CaGeTe2 (No. 166), at 4 GPa
functional: GGA-PBEsol
static dielectric constant ε_0: 31.5